First-principles data

1. rutile TiO2 (P4_2/mnm), point defect Rh_Ti, charge 0, spin 1/2, about C2h symmetry, nucleus: O with 2 Ti at 1.90 to 1.96 Å and 1 Rh at 2.00 Å, 2.0 Å from the atom with the most spin, mean of 2 alike: HSE oxygen-17 hyperfine interaction tensor eigenvalue closest to zero 0.76 MHz, ¹⁷O A-tensor eigenvalue of intermediate magnitude 3.16 MHz, oxygen-17 hyperfine interaction tensor eigenvalue farthest from zero -7.72 MHz, core-polarization contribution to the ¹⁷O isotropic hyperfine coupling constant 1.17 MHz
2. monoclinic HfO2 (P21/c), Rh on Hf's site, charge +1, spin 1, about C1 symmetry, nucleus: O with 1 Rh at 2.03 Å and 3 Hf at 2.17 to 2.30 Å, 2.03 Å from the atom with the most spin: HSE oxygen-17 hyperfine interaction tensor eigenvalue closest to zero -1.50 MHz, ¹⁷O A-tensor eigenvalue of intermediate magnitude -3.20 MHz, oxygen-17 hyperfine interaction tensor eigenvalue farthest from zero 5.34 MHz, core-polarization contribution to the ¹⁷O isotropic hyperfine coupling constant 2.17 MHz
3. α-Al2O3, nearest-neighbor Hf_Al–La_Al pair, charge +2, spin 1/2, about C1 symmetry, nucleus: O with 3 Al at 1.87 to 1.94 Å, 1 O at 2.08 Å and 1 La at 2.21 Å, 2.08 Å from the atom with the most spin: HSE oxygen-17 hyperfine interaction tensor eigenvalue closest to zero -13.6 MHz, ¹⁷O A-tensor eigenvalue of intermediate magnitude -14.1 MHz, oxygen-17 hyperfine interaction tensor eigenvalue farthest from zero -203 MHz, core-polarization contribution to the ¹⁷O isotropic hyperfine coupling constant 52.7 MHz
4. baddeleyite (ZrO2), nearest-neighbor La_Zr–N_O pair, charge +1, spin 1/2, on the O site with 3 Zr at a mean 2.09 Å, about C1 symmetry, nucleus: O with 3 Zr at 2.08 to 2.12 Å, 2.7 Å from the atom with the most spin: HSE oxygen-17 hyperfine interaction tensor eigenvalue closest to zero -5.36 MHz, ¹⁷O A-tensor eigenvalue of intermediate magnitude -5.42 MHz, oxygen-17 hyperfine interaction tensor eigenvalue farthest from zero -19.7 MHz, core-polarization contribution to the ¹⁷O isotropic hyperfine coupling constant 3.74 MHz